Simulation summary

TiWZrHfTe$_8$ (C2) by r²SCAN+rVV10 → average volume per atom 28.3 Å^3/atom
VTi$_2$HfN$_4$ (P4mm), tin-for-titanium substitution (site 1 of 2), site fraction 1/8 by r2SCAN meta-GGA (remark: doubtful: the cells may be in different spin or electronic states, so their differences needn't come from the stated change) → lattice constant a 3.087 Å, unit cell dimension c 8.630 Å, relative variation of the volume per atom 3.341 %